Computed values

orthorhombic LiBiMgO4 (space group Imma) by r2SCAN -> hole mass (along a) 1.5 m_e, hole mass (along c) 28 m_e
tetragonal Hg2NbCl5 (space group I4mm) by r²SCAN+rVV10 -> field gradient Vzz (Nb) 20.5 ×10²¹ V/m², field gradient's asymmetry (Nb) 0.00, quadrupole coupling size (Nb) 158 MHz, highest NQR line (Nb) 26.4 MHz
monoclinic C10H8N2 (space group P2_1/c) by HSE06 -> theoretical least direct gap 4.03 eV, theoretical band gap with spin-orbit coupling 4.03 eV
FrRbAg2Te2 (space group P-3m1) by r²SCAN+rVV10 -> field gradient Vzz (Fr) -18.8 ×10²¹ V/m², field gradient's asymmetry (Fr) 0.00, field gradient Vzz (Rb) -1.57 ×10²¹ V/m², field gradient's asymmetry (Rb) 0.00, quadrupole coupling size (Rb) 5.07 MHz, highest NQR line (Rb) 2.53 MHz
CuGePSe (space group R3m) by r2SCAN -> permittivity at 633 nm (ε1) 9.8, permittivity at 633 nm (ε2) 4.8
tetragonal CuZnAl4 (space group I4_1/amd) by r2SCAN -> field gradient's asymmetry (Al) 0.93, quadrupole coupling size (Al) 2.45 MHz, highest NQR line (Al) 0.655 MHz
orthorhombic Rb2Ni3S4 (space group Fmmm) by HSE06 -> theoretical least direct gap 2.60 eV, theoretical band gap with spin-orbit coupling 2.27 eV
monoclinic C12H8O2N4 (space group C2/m) by r²SCAN+rVV10 -> nearest neighbours (C–H) 1.07 Å, nearest neighbours (C–O) 1.23 Å, nearest neighbours (C–N) 1.32 Å, nearest neighbours (C–C) 1.35 Å, nearest neighbours (N–N) 1.37 Å
Na2FeIO6 (space group P21/c) by HSE06 -> theoretical band gap 2.99 eV
hexagonal Y3Mg3PtCuZn (space group P-6) by r2SCAN -> shear modulus 27.1 GPa, Young's modulus 71.6 GPa, Poisson ratio 0.32, density 5.62 g/cm³, hydrostatic bulk modulus 66.1 GPa, universal anisotropy index 1.1
tetragonal Mg3NiPd2 (space group P4/mmm) by r2SCAN -> unscreened plasma energy of free electrons 6.44 eV, least unscreened plasma energy over polarisations 5.98 eV, lowest plasmon 12.49 eV, plasmonic quality −ε1/ε2 at 633 nm 0.89, sunlight absorbed by an opaque piece 30 %, daylight through a 10 nm film 38 %
tetragonal AgIn4Sn4 (space group I-42m) by r2SCAN -> volume 27.3 Å³/atom
CsKGeSe2S (space group C2/m) by HSE06 -> theoretical band gap 2.81 eV
rhombohedral La3Ag2Ga7 (space group R-3m) by r2SCAN -> mean Bader charge (La) 1.28 e, mean Bader charge (Ag) -0.53 e, mean Bader charge (Ga) -0.40 e
orthorhombic Pd6CuZn5 (space group Cmmm) by r2SCAN -> states at the Fermi level 0.22 per eV per atom
tetragonal La2NiPd3Sn4 (space group P-4m2) by r2SCAN -> field gradient Vzz (La) 3.46 ×10²¹ V/m², field gradient's asymmetry (La) 0.03, quadrupole coupling size (La) 17.2 MHz, highest NQR line (La) 3.69 MHz, field gradient Vzz (Ni) -0.11 ×10²¹ V/m², field gradient's asymmetry (Ni) 0.00
Fe3Ni12Rh (space group P4/mmm) by r2SCAN -> volume 11.0 Å³/atom
tetragonal Ca2LaCBi (space group P4/mmm) by r²SCAN+rVV10 -> unscreened plasma energy of free electrons 2.56 eV, least unscreened plasma energy over polarisations 2.23 eV, lowest plasmon 13.13 eV, sunlight absorbed by an opaque piece 65 %, daylight through a 10 nm film 40 %, width of hyperbolic range 0.00 eV
Ag8In4Ga (space group Pmm2) by r2SCAN -> permittivity at 633 nm (ε1) -22, permittivity at 633 nm (ε2) 13
monoclinic La4RuSe2S (space group P2/m) by r²SCAN+rVV10 -> field gradient Vzz (Ru) 12.4 ×10²¹ V/m², field gradient's asymmetry (Ru) 0.16, quadrupole coupling size (Ru) 138 MHz, highest NQR line (Ru) 41.2 MHz, field gradient Vzz (S) -1.85 ×10²¹ V/m², field gradient's asymmetry (S) 0.33
orthorhombic Zn2SnO4 (dizinc stannate) (space group Cmmm) by r²SCAN with spin–orbit coupling -> valence spin splitting 0.00 meV, valence spin splitting coefficient α 0.00 eV Å, conduction spin splitting 0.00 meV, conduction spin splitting coefficient α 0.00 eV Å
BaPdPtBi2 (space group P21/m) by r²SCAN+rVV10 -> permittivity at 633 nm (ε1) -2.9, permittivity at 633 nm (ε2) 10
K2CeCu2S4 (space group C2/m) by r2SCAN -> electron effective mass 20.00 m_e
orthorhombic Zr3Pd4Ge4 (space group Immm) by r2SCAN -> absorption of a small sphere in water (400 to 700 nm) 12 μm²/μm³, absorption of a small sphere in water (700 to 1350 nm) 4.6 μm²/μm³